Computed values

compound	space group	case	theory	remark	DOS within ~0.2 eV of EF [states/eV per atom]	spin polarization near EF [%]	largest atomic spin magnetic moment [μ_B]
MnGa3	P42/mnm	(100) surface, 15.4 Å film	r²SCAN	doubtful	0.309	19.12	4.167